We ran DFT-PBEsol on ordered PbSi0.25Ge0.75 (No. 160) and found that its computed band gap is 0.00 eV.
When Au5Ag3Hf4 (No. 107) (with the lattice vectors of Ti4Ag3Au5) is calculated with MS0, the computed band gap is 0.00 eV.
In experiments on Se (hexagonal (grey, metallic), P3121), the band gap is 1.79 eV (300 K). When Se (No. 63) is calculated with DFT (LDA), the computed band gap is 0.90 eV.
We ran evGW@r2SCAN on TiZr2SrBa2O9 (No. 164) (with the lattice vectors of Ba2SrZr2PbO9) and found that its computed band gap is 4.80 eV.